Fe4CoNi15 (P4/mmm)
functional: optPBE-vdW
remark: doubtful: it includes the strain energy of another functional's geometry
ΔHf: 0.0 eV atom⁻¹

orthorhombic Ag₂GaPt₂ (Immm)
functional: PBEsol
ΔHf: -0.2 eV atom⁻¹

tetragonal In₂Ni₃PtZr₂ (P4̄m2)
functional: WC
ΔHf: -0.5 eV atom⁻¹

tetragonal CeCoNiSb₂ (P4/nmm)
functional: SOGGA
remark: doubtful: it includes the strain energy of another functional's geometry
ΔHf: -0.6 eV atom⁻¹